Computed values

Al7P3AsSb3 [R3m, #160] / r²SCAN / density ρ: 3.497 g/cm3 / avg. NN distance rNN: 2.462 angstrom / a-axis lattice constant: 4.101 angstrom / length of lattice vector c: 70.63 angstrom / mean distance d_avg of the 4 nearest atoms from the Al site: 2.518 angstrom